We ran optB88-vdW//r²SCAN+rVV10 on the reaction [C5H7O2]* + HfCp2Me2 → Me* + [C5H7O2]Hf(C5H5)2Me* (HfCp2Me2 = bis(cyclopentadienyl)dimethylhafnium) at a full inhibitor layer of acetylacetone (enol) (bound by Hacac → C5H7O2* + ½ H2; 2.7 per nm²) on bare Cu(111) surface (1.48 nm² supercell) (remark: not checked against measurements) and found that its final-state energy with products adsorbed, relative to reactants at infinite separation is -1.30 eV.
When the reaction RuEt(CO)2* + H2 → RuH(CO)2* + C2H6 on wurtzite CoO(0001) with 5.7 bridging OH per nm² (a model of cobalt's native oxide), carrying the product of O-H* + RuCpEt(CO)2 → O-RuEt(CO)2* + CpH (1.40 nm² supercell) is calculated with r²SCAN+rVV10, the d(Ru–H) of the new bond in the product is 1.58 Å.
When the reaction Ru(tmm)(CO)3 → C7H5O3Ru* + H* (by C-H scission; Ru(tmm)(CO)3 = tricarbonyl(trimethylenemethane)ruthenium) at a full inhibitor layer of FC6H4NH2 (bound by FC6H4NH2 → C6H5NF* + ½ H2; 2.5 per nm²), less one molecule per cell, on bare Ru(0001) surface (A = 1.57 nm², P = 10 Pa) is calculated with transition-state theory on r²SCAN+rVV10 (remark: not checked against measurements; from a constrained structure, not a true saddle; the rate leaves out the wait in a deeper state, so may be far too fast; the top may be a constrained point on the way into the layer; with estimated vibrations), the log10(net TOF / s⁻¹) at 150 °C, without competing reactions is -0.4, the log10(net TOF / s⁻¹) at 250 °C, without competing reactions is -0.6 and the log10(net TOF / s⁻¹) at 350 °C, without competing reactions is -0.7.
When tetrakis(dimethylamido)hafnium adsorbed on chlorinated m-HfO₂(1̄11) (2.3 terminal Cl/nm², 6.9 bridging Cl/nm²) (1.31 nm² supercell) is calculated with r²SCAN+rVV10 (remark: includes the strain of a crowded layer), the shortest hydrogen–chlorine distance, from the molecule to the surface is 2.72 Å and the net Bader charge on the adsorbed molecule is 0.04 e.
When the reaction Ru(C6H6)(chd) → C12H13Ru* + H* (by C-H scission; Ru(C6H6)(chd) = (benzene)(1,3-cyclohexadiene)ruthenium) on clean (001) surface of C54-TiSi₂ (1.57 nm² supercell) is calculated with rev-vdW-DF2//r²SCAN+rVV10 (remark: r2SCAN+rVV10 missed its lab check on barriers; a higher saddle may lie on the way; the adsorbed molecule has a nearly broken bond; the slab has a lower form), the activation energy E_a referenced to the adsorbed state is 0.64 eV.
We ran RPBE//r²SCAN+rVV10 on the reaction C2H5S* → C2H5* + S* at a full inhibitor layer of diethyl disulfide (bound by Et2S2 → 2 C2H5S*; 2.8 per nm²) on TiN(100) (clean surface) (1.78 nm² supercell) (remark: r2SCAN+rVV10 missed its lab check on layers' densities and losses; the products may lie far above their lowest places) and found that its reaction energy ΔE, products in the adsorbed state is 1.69 eV.
When the reaction Ru(tmm)(CO)3 → RuC7H6O3* (in which its C bonds to the surface's O; Ru(tmm)(CO)3 = tricarbonyl(trimethylenemethane)ruthenium) on bare amorphous Al₂O₃ substrate (A = 1.11 nm², P = 10 Pa) is calculated with transition-state theory on rev-vdW-DF2//r²SCAN+rVV10 (remark: this method missed its lab check on sticking probabilities; one patch of a glass that a learned potential made; the adsorbed molecule has a nearly broken bond; with estimated vibrations), the log10 of the forward rate constant from the adsorbed state (s⁻¹) at 250 °C is 6.2.
We ran transition-state theory on rev-vdW-DF2//r²SCAN+rVV10 on the reaction AlCl3 → AlCl3* (between the inhibitors) at a full inhibitor layer of butanethiol (bound by BuSH → C4H9S* + ½ H2; 6.1 per nm²), less one molecule per cell, on bare W(110) surface (A = 1.48 nm², P = 10 Pa) (remark: not checked against measurements; from a constrained structure, not a true saddle; the inhibitors move aside, over an unknown barrier; the reference layer relaxed to a lower form; the top may be a constrained point on the way into the layer; with estimated vibrations) and found that its log10 of the forward rate constant from the adsorbed state (s⁻¹) at 250 °C is 3.0.
When tricarbonyl(trimethylenemethane)ruthenium adsorbed on a full inhibitor layer of aniline (bound by aniline → aniline*; 1.3 per nm²) on bare Ir(111) surface (1.59 nm² supercell) is calculated with r²SCAN+rVV10, the shortest carbon–iridium distance, from the molecule to the surface is 2.15 Å, the height of the precursor Ru atom above the topmost heavy atom of the undisturbed layer is 2.4 Å and the net Bader charge on the adsorbed molecule is -0.47 e.
When the reaction O-H* + Al(iBu)3 → O-Al(iBu)2* + isobutane (Al(iBu)3 = triisobutylaluminium) at a full inhibitor layer of (dimethylamino)trimethylsilane (bound by SiMe3(NMe2) + H* → SiC3H9* + C2H7N; 2.8 per nm²) on amorphous SiO₂ with 4.1×10¹⁴ OH/cm² (A = 1.45 nm², P = 10 Pa) is calculated with transition-state theory on rev-vdW-DF2//r²SCAN+rVV10 (remark: not checked against measurements; one patch of a glass that a learned potential made; the slab has a lower form; with estimated vibrations), the Arrhenius activation energy referenced to the adsorbed state at 250 °C is 1.78 eV, the log10 of the forward rate constant from the adsorbed state (s⁻¹) at 250 °C is -5.5, the log10 k_r (reverse reaction, k_r in s⁻¹) at 250 °C is -15.0, the activation energy from the local Arrhenius slope for gaseous product desorption at 250 °C is 0.30 eV, the log10 of the desorption rate constant of the gaseous product in s⁻¹ at 250 °C is 12.3 and the log10 γ (γ = reaction probability per collision) at 250 °C is -19.7.
We ran transition-state theory on rev-vdW-DF2//r²SCAN+rVV10 (no better than guessing on published processes) on the initial uptake of pentakis(dimethylamido)tantalum with no inhibitor on ruthenium native-oxide model, a disordered RuO₂ layer on Ru(0001) with an OH density of 3.8 per nm², against amorphous SiO₂ with an OH density of 4.1 per nm² (precursor pressure of 10 Pa) (remark: this method missed its lab check on sticking probabilities; first steps on ideal surfaces, not a film's selectivity; one patch of a glass that a learned potential made; the slab has a lower form; this approach missed its lab check on selectivity; uptake on oxidised Ru may be too high) and found that its lg of the uptake rate on surface-oxidised Ru relative to that on SiO₂, at 150 °C is 0.0, its lg of the uptake rate on surface-oxidised Ru relative to that on SiO₂, at 250 °C is 0.0 and its lg of the uptake rate on surface-oxidised Ru relative to that on SiO₂, at 350 °C is 0.0.
We ran transition-state theory on optB88-vdW//r²SCAN+rVV10 on the reaction N-H* + Al(iBu)3 → N-Al(iBu)2* + isobutane (Al(iBu)3 = triisobutylaluminium) on NH₂/NH-terminated amorphous Si₃N₄ (4.3 NH₂/nm², 4.3 NH/nm²) (A = 2.33 nm², P = 10 Pa) (remark: not checked against measurements; its edge-sharing tetrahedra may be unusually reactive; one patch of a glass that a learned potential made; the slab has a lower form) and found that its activation energy from the local Arrhenius slope for gaseous product desorption at 250 °C is 0.45 eV and its log10 of the desorption rate constant of the gaseous product in s⁻¹ at 250 °C is 11.0.
When the reaction Si-H* + MoOCl4 → Si-(MoOCl4·H)* on Si(100)-(2×1), with one NH2 and one H on each dimer, and every NH2 on the same side of the row (1.18 nm² cell) is calculated with rev-vdW-DF2//r²SCAN+rVV10 (remark: r2SCAN+rVV10 missed its lab check on barriers; an electron probably moves on adsorption), the activation energy E_a referenced to the adsorbed state is 1.00 eV.
We ran transition-state theory on r²SCAN+rVV10 on the reaction Ru(dmbd)(CO)2* + H2 → Ru(dmbd)(CO)(H2)* + CO on hydroxylated monoclinic ZrO2(-111), with 4.5 bridging OH per nm², carrying the product of Ru(dmbd)(CO)3 → Ru(dmbd)(CO)2* + CO (A = 1.33 nm², P = 10 Pa) (remark: not checked against measurements) and found that its log10(net TOF / s⁻¹) at 150 °C, without competing reactions is -16.0, its log10(net TOF / s⁻¹) at 250 °C, without competing reactions is -12.2, its log10(net TOF / s⁻¹) at 350 °C, without competing reactions is -9.6 and its log10(net TOF / s⁻¹) at 450 °C, without competing reactions is -7.7.
We ran transition-state theory on HSE06-D3(BJ)//r²SCAN+rVV10 on the reaction O-H* + Ru(EtCp)(dmpd) → O-Ru(dmpd)* + EtCpH (Ru(EtCp)(dmpd) = (2,4-dimethylpentadienyl)(ethylcyclopentadienyl)ruthenium) on OH-terminated a-MoO₃ (4.1 OH/nm²) as a model for molybdenum native oxide (A = 1.46 nm², P = 10 Pa) (remark: r2SCAN+rVV10 missed its lab check on sticking probabilities; a spin crossing wasn't calculated; an approximate top, which may be no true saddle; an electron probably moves on adsorption; its electronic state is in doubt; one patch of a glass that a learned potential made; the adsorbed molecule is an ion; the path was followed in a higher electronic state; with estimated vibrations) and found that its log10(net TOF / s⁻¹) at 150 °C, without competing reactions is -10.4, its log10(net TOF / s⁻¹) at 250 °C, without competing reactions is -6.1, its log10(net TOF / s⁻¹) at 350 °C, without competing reactions is -3.3 and its log10(net TOF / s⁻¹) at 450 °C, without competing reactions is -1.8.
When the reaction Mo(CO)6 → Mo(CO)5* + CO* at a full inhibitor layer of (dimethylamino)trimethylsilane (bound by SiMe3(NMe2) → SiC5H14N* + ½ H2; 2.0 per nm²) on bare Mo(110) surface (A = 1.54 nm², P = 10 Pa) is calculated with transition-state theory on optB88-vdW//r²SCAN+rVV10 (remark: not checked against measurements; from a constrained structure, not a true saddle; the inhibitors move aside, over an unknown barrier; the rate leaves out the wait in a deeper state, so may be far too fast; the top may be a constrained point on the way into the layer; with estimated vibrations), the log10 k_r (reverse reaction, k_r in s⁻¹) at 250 °C is -23.5 and the log10 γ (γ = reaction probability per collision) at 250 °C is -10.4.
We ran transition-state theory on optB88-vdW//r²SCAN+rVV10 (no better than guessing on published processes) on the initial uptake of dicarbonyl(cyclopentadienyl)cobalt with no inhibitor on clean Cu(111) vs. SiOCH modelled as methylated a-SiO₂ with 2.8 Si-CH₃/nm² and 1.4 OH/nm² (precursor pressure of 10 Pa) (remark: r2SCAN+rVV10 missed its lab check on sticking probabilities; first steps on ideal surfaces, not a film's selectivity; one patch of a glass that a learned potential made; the limits are for a further step that takes 1 s or no time; the slab may have a lower form; this approach missed its lab check on selectivity; uptake on Cu(111) may be too high) and found that its lower estimate of log10 of the relative uptake rate, Cu(111) vs. SiOCH, at T = 150 °C is 10.1, its lower estimate of log10 of the relative uptake rate, Cu(111) vs. SiOCH, at T = 350 °C is 3.9, its upper limit of log10 of the uptake rate on Cu(111) over that on SiOCH at 150 °C is 15.0 and its upper limit of log10 of the uptake rate on Cu(111) over that on SiOCH at 350 °C is 11.0.
When tricarbonyl(2,3-dimethylbutadiene)ruthenium adsorbed on TiC(100) (clean surface) (1.21 nm² supercell) is calculated with optB88-vdW//r²SCAN+rVV10 (remark: not checked against measurements), the E_ads of the molecule (negative = bound) is -1.82 eV.
When H2 adsorbed on Cu2O(100) with 5.6 bridging OH per nm² (a model of copper's native oxide), carrying the product of O-H* + Ru(EtCp)(NC4H4) → O-Ru(EtCp)* + pyrrole (A = 1.43 nm², P = 10 Pa) is calculated with transition-state theory on r²SCAN+rVV10 (remark: not checked against measurements; the precursor's own reaction is doubtful), the log10 of the fractional coverage of physisorbed or chemisorbed intact molecules in equilibrium with the gas at 250 °C, not counting reactions is -7.7.
When HfCl4 adsorbed on a full inhibitor layer of acetic acid (bound by AcOH → C2H3O2* + ½ H2; 5.2 per nm²), less one molecule per cell, on pristine cubic TaN(100), distorted (1.54 nm² supercell) is calculated with transition-state theory on optB88-vdW//r²SCAN+rVV10 (remark: not checked against measurements; its electronic state is in doubt; the ideal slab's distortion is peculiar to this cell; with estimated vibrations), the k_B T² d ln k_des/dT for molecular desorption at 250 °C is 2.77 eV, the log10 of the molecular desorption rate constant in s⁻¹ at 150 °C is -15.0, the log10 of the molecular desorption rate constant in s⁻¹ at 250 °C is -8.7 and the log10 of the molecular desorption rate constant in s⁻¹ at 350 °C is -4.4.
When the reaction C6H6N* + H2 → aniline + H* at a full inhibitor layer of aniline (bound by aniline + OH* → C6H6N* + H2O; 3.8 per nm²) on disordered RuO2 layer on Ru(0001), with 3.8 OH per nm² (a model of ruthenium's native oxide) (1.57 nm² cell, gas at 10 Pa) is calculated with transition-state theory on r²SCAN+rVV10 (remark: this method missed its lab check on layers' densities and losses; its electronic state is in doubt; one patch of a glass that a learned potential made), the Arrhenius activation energy referenced to the adsorbed state at 250 °C is 0.44 eV, the log10 of the prefactor of the reaction from the adsorbed state in s⁻¹ at 250 °C is 10.5, the log10 of the forward rate constant from the adsorbed state (s⁻¹) at 250 °C is 6.3, the log10 k_r (reverse reaction, k_r in s⁻¹) at 250 °C is -1.3, the activation energy from the local Arrhenius slope for gaseous product desorption at 250 °C is 1.87 eV and the base-10 logarithm of the Arrhenius A factor for release of the gaseous product from the surface, in s⁻¹, at 250 °C is 18.3.